First-principles data

We ran r2SCAN meta-GGA on a Gd2Pt2Cd(201) slab (P4/mbm, no. 127) and found that its work function is 3.31 eV.
When a TaNiB(131) slab (Cmcm, no. 63) (no spin) is calculated with r2SCAN meta-GGA, the work function is 4.08 eV.
When the (100) surface of LaPt5Ge2 (Immm) is calculated with r2SCAN meta-GGA, the work function is 4.45 eV.
When a TaMo(210) slab (Pm-3m, no. 221) is calculated with r²SCAN+rVV10, the work function is 4.16 eV.
We ran r2SCAN meta-GGA on a UNi4Cu(210) slab (F-43m, no. 216) and found that its work function is 3.92 eV.
When a Pd6Te(10-17) slab (R-3m, no. 166) is calculated with r2SCAN meta-GGA, the work function is 4.86 eV.
We ran r2SCAN meta-GGA on a CaMnFeGe2(103) slab (P4/nmm, no. 129) and found that its work function is 4.06 eV.
We ran DFT (PBEsol) on a Zr3P(001) slab (P42/n, no. 86) and found that its work function is 3.82 eV.
We ran r2SCAN meta-GGA on the (123) surface of MgRu5Ga6 (Immm) and found that its work function is 4.63 eV.
When the (111) surface of CaB4 (P4/mbm) is calculated with r2SCAN meta-GGA, the work function is 3.34 eV.
We ran r2SCAN meta-GGA on a Pd4AlSb(114) slab (Pnma, no. 62) and found that its work function is 4.72 eV.
When a Sc3ZnO(110) slab (Pm-3m, no. 221) is calculated with r2SCAN meta-GGA, the work function is 2.79 eV.
We ran r2SCAN meta-GGA on a BiInO2(10-10) slab (P63/mmc, no. 194) and found that its work function is 3.82 eV.
When the (01-15) surface of Zr4CN3 (R-3m) is calculated with r2SCAN meta-GGA, the work function is 2.97 eV.
When a NaCl-type ErBi(100) slab is calculated with r2SCAN meta-GGA, the work function is 3.99 eV.
When a Ta2S(001) slab (Pbcm, no. 57) is calculated with DFT-LDA, the work function is 4.76 eV.